{"compound": "Si2CGe(11-20) slab", "space_group": "R3m", "system": "5.3 Å film", "method": "PW91", "remark": "doubtful: it includes the strain energy of another functional's geometry", "surface energy per unit area [J m-2]": 1.23}
{"compound": "Sn2SeTe(11-20) slab", "space_group": "R-3m", "system": "4.3 Å film", "method": "GGA-PBEsol", "surface energy per unit area [J m-2]": 0.25}
{"compound": "ZrVC2(11-20) slab", "space_group": "R-3m", "system": "7.8 Å film", "method": "GGA-PBEsol", "surface energy per unit area [J m-2]": 3.03}
{"compound": "LuF3(10-10) slab", "space_group": "P-3m1", "system": "16.5 Å film", "method": "PBE+D3(BJ)", "surface energy per unit area [J m-2]": 0.51}
{"compound": "PtAu2Cu9(0001) slab", "space_group": "P-3m1", "system": "6.4 Å film", "method": "PET-MAD-S 1.6 (machine-learned potential)", "surface energy per unit area [J m-2]": 1.38}
{"compound": "BaLiTeF", "space_group": "P4/nmm", "system": "(100) surface, 8.9 Å film", "method": "GGA-PBEsol", "surface energy per unit area [J m-2]": 0.59}
{"compound": "AlB2-type VB2(11-20) slab", "system": "7.5 Å film", "method": "MS2", "remark": "doubtful: it includes the strain energy of another functional's geometry", "surface energy per unit area [J m-2]": 3.30}
{"compound": "Ti4AgCu(110) slab", "space_group": "P4/mmm", "system": "8.2 Å film", "method": "r2SCAN+rVV10", "remark": "doubtful: it includes the strain energy of another functional's geometry", "surface energy per unit area [J m-2]": 2.33}
{"compound": "CaHgSb(10-10) slab", "space_group": "P-62m", "system": "13.8 Å film", "method": "PET-OMAD-S (machine-learned potential)", "surface energy per unit area [J m-2]": 0.31}
{"compound": "Cu(111) slab", "space_group": "Fm-3m", "system": "12.6 Å film", "method": "r2SCAN+D3(BJ)", "remark": "doubtful: it includes the strain energy of another functional's geometry", "surface energy per unit area [J m-2]": 1.99, "experiment": "Cu (Fm-3m): mean surface energy 1.725 J/m² (crystal-vapour)"}
{"compound": "argutite (GeO2)", "system": "(100) facet, 13.3 Å film", "method": "DFT-LDA", "remark": "doubtful: it includes the strain energy of another functional's geometry", "surface energy per unit area [J m-2]": 1.33}
{"compound": "WMo2(001) slab", "space_group": "Cmcm", "system": "11.1 Å film", "method": "DFT-LDA", "remark": "doubtful: it includes the strain energy of another functional's geometry", "surface energy per unit area [J m-2]": 3.52}
{"compound": "InGa2Sb3(11-20) slab", "space_group": "P3m1", "system": "4.4 Å film", "method": "GGA-PBEsol", "surface energy per unit area [J m-2]": 0.41}
{"compound": "TaNbSb2(100) slab", "space_group": "Imm2", "system": "3.7 Å film", "method": "PET-OMAD-S (machine-learned potential)", "surface energy per unit area [J m-2]": 1.48}
{"compound": "WSiC2", "space_group": "P3m1", "system": "(11-20) surface, 7.7 Å film", "method": "r²SCAN", "remark": "doubtful: it includes the strain energy of another functional's geometry", "surface energy per unit area [J m-2]": 2.15}
{"compound": "InAlN2(010) slab", "space_group": "Pna2_1", "system": "6.6 Å film", "method": "PBE+D3", "remark": "doubtful: it includes the strain energy of another functional's geometry", "surface energy per unit area [J m-2]": 1.98}
{"compound": "CoAgAl(11-20) slab", "space_group": "P3m1", "system": "7.0 Å film", "method": "r²SCAN", "remark": "doubtful: it includes the strain energy of another functional's geometry", "surface energy per unit area [J m-2]": 1.23}
{"compound": "WAs2(100) slab", "space_group": "C2/m", "system": "4.0 Å film", "method": "GGA-PBE", "surface energy per unit area [J m-2]": 1.14}
{"compound": "double perovskite Ba2YNbO6(110) slab", "system": "6.0 Å film", "method": "GGA-PBE", "surface energy per unit area [J m-2]": 1.12}
{"compound": "alpha-Th(110) slab", "system": "5.3 Å film", "method": "PET-OMat-S (machine-learned potential)", "surface energy per unit area [J m-2]": 1.13}
{"compound": "W2MoSiGe5(001) slab", "space_group": "C2", "system": "6.7 Å film", "method": "RPBE", "remark": "doubtful: it includes the strain energy of another functional's geometry", "surface energy per unit area [J m-2]": 1.13}
{"compound": "PdNiSi", "space_group": "P-62m", "system": "(10-10) surface, 16.0 Å film", "method": "GGA-PBE", "surface energy per unit area [J m-2]": 1.70}
{"compound": "Hg2AsI(11-20) slab", "space_group": "R3m", "system": "6.7 Å film", "method": "PET-OMAD-S (machine-learned potential)", "surface energy per unit area [J m-2]": 0.09}
{"compound": "BiF3", "space_group": "Pnma", "system": "(001) surface, 7.6 Å film", "method": "GGA-PBEsol", "remark": "doubtful: it includes the strain energy of another functional's geometry", "surface energy per unit area [J m-2]": 0.41}